Calculated properties

At the r2SCAN+rVV10//rev-vdW-DF2 level, the dissociation step *Ir(CH2CHCH2)(CO)2 → *Ir(CO)2 + *CH2CHCH2 on the (100) facet of Ir (remark: the same calculation in rev-vdW-DF2 missed its lab check) shows an activation barrier from the adsorbed reactant of 0.05 eV. According to r2SCAN+rVV10//rev-vdW-DF2, the reaction Ru(EtCp)(dmpd)* → Ru(dmpd)* + (EtCp)* on Ru(10-15) precovered with 1.2 dmpd per nm² (1.69 nm² cell, dmpd: 2,4-dimethylpentadienyl) (remark: the same calculation in rev-vdW-DF2 missed its lab check on clean surfaces' barriers; the barrier may be far too high, as the path may not begin at the reactant's lowest pose) has an activation barrier from the adsorbed reactant of 0.72 eV and an energy of the transition state relative to the gas-phase reactant of -1.97 eV. According to rev-vdW-DF2, H2O* → OH* + H* on Mo(110) precovered with 8.9 Cl/nm² (surface cell area 1.12 nm²) (remark: this method missed its lab check on clean surfaces' barriers; the barrier may be too high, as the path starts above the reactants' lowest state; the layer rearranges into a higher form than its reference, and a lower one may exist) has an activation barrier from the adsorbed reactant of 1.01 eV and an energy of the transition state relative to the gas-phase reactant of 0.85 eV. According to rev-vdW-DF2, the dissociation step *CCHCHCHCO → *CHCHCHC + *CO on the (100) facet of Rh (remark: this method missed its lab check) has an activation barrier from the adsorbed reactant of 0.38 eV.